Computed values

When Na3LaOBr4 (space group P4/nmm, #129) is calculated with DD-r2SCANH with spin-orbit coupling, the excess of the least direct gap over the band gap by DD-r2SCANH is 0.00 eV.